Simulation summary

crystal, symmetry, method, energy above the rivals' mixture by the RPA [meV per atom]
Ga2Mo6N9 (gallium molybdenum nitride), P-62m, the RPA on the rivals' mixture (on r²SCAN's orbitals), 195
InAlN2 (indium aluminum nitride), Pna21, the RPA on the rivals' mixture (on r²SCAN's orbitals), 17
Mg2HfO4 (magnesium hafnium oxide), P4122, the RPA on the rivals' mixture (on r²SCAN's orbitals), 44
Hf3ZrN4 (hafnium zirconium nitride), Pm-3m, the RPA on the rivals' mixture (on r²SCAN's orbitals), 47